{"formula": "sodium technetium oxide (NaTcO₄)", "sg": "I4₁/a, no. 88", "case": "under 3 GPa pressure", "xc": "BLYP", "electron effective mass [m0]": 2.54}
{"formula": "vanadium oxide (VO₂)", "sg": "Fm3̄m, no. 225", "case": "under 6 GPa pressure", "xc": "PBEsol", "a-axis lattice constant [Å]": 4.666, "mass density [g/cm³]": 5.425, "average distance from each atom to its closest neighbor [Å]": 2.020, "experiment": "VO2 (P21/c) at ambient pressure: density = 4.65 g/cm³ (specific gravity)"}
{"formula": "indium selenide (InSe)", "sg": "R3m, no. 160", "case": "(0001) in-plane biaxial strain of -0.75%", "xc": "PBE+D3(BJ)", "softest optical mode frequency at q = 0 (negative if unstable) [cm-1]": 38.71}
{"formula": "Ta-W compound TaW", "sg": "Cmmm, no. 65", "case": "-3% [010] uniaxial strain", "xc": "PBEsol", "softest optical mode frequency at q = 0 (negative if unstable) [cm-1]": 132.5}
{"formula": "ordered Hf₁.₅Ti₁.₅C₂", "sg": "P3m1, no. 156", "xc": "WC", "V/N [A^3/atom]": 13.7}
{"formula": "V-Al compound VAl", "sg": "P6̄m2, no. 187", "xc": "PET-OMat-S (machine-learned potential)", "formation enthalpy [eV atom⁻¹]": -0.14}
{"formula": "cobalt nickel oxide (CoNi₃O₆)", "sg": "Pm, no. 6", "xc": "PBE+U", "V/N [A^3/atom]": 10.1}
{"formula": "wurtzite MgTe", "sg": "P6₃mc, no. 186", "case": "(0001) in-plane biaxial strain of -4.5%", "xc": "PBEsol", "remark": "without LO-TO splitting", "highest phonon wavenumber at q = 0 (without LO–TO splitting) [cm-1]": 288}
{"formula": "SrCaH4", "sg": "Pmn21", "xc": "HSE06@PBE", "theoretical VBM–CBM gap [eV]": 4.04}
{"formula": "AgPO₃", "sg": "R3m, no. 160", "xc": "SevenNet-l3i5 (machine-learned potential)", "remark": "without LO-TO splitting", "highest phonon wavenumber at q = 0 (without LO–TO splitting) [cm-1]": 1195}
{"formula": "titanium nitride (TiN)", "case": "+1% [111] uniaxial strain", "xc": "PET-OMAD-S (machine-learned potential)", "ΔE vs. the undeformed cell [meV/atom]": 1.025, "σ (uniaxial, tension positive) [GPa]": 3.530}
{"formula": "zinc cadmium tungsten nitride (ZnCd₂WN₄)", "sg": "Pc, no. 7", "case": "(001) in-plane biaxial strain of +1.5%", "xc": "PBEsol", "theoretical VBM–CBM gap [eV]": 1.38}